Computed values

## bare (110) face of NiAl, surface Al atom (bonded to 6 Ni and 3 Al, and to O of the adsorbate; 0.2 Å above the adsorbate-free surface's top heavy atom) beside intact adsorbed Ti(OMe)4, adsorbate coverage of 1.08 per nm²
r²SCAN+rVV10 results
shortest bond length Al-Ni: 2.50 Å
longest bond length Al-Ni: 2.65 Å
shortest bond length Al-Al: 2.85 Å
longest bond length Al-Al: 3.02 Å
bond length Al-O (to the adsorbate): 1.84 Å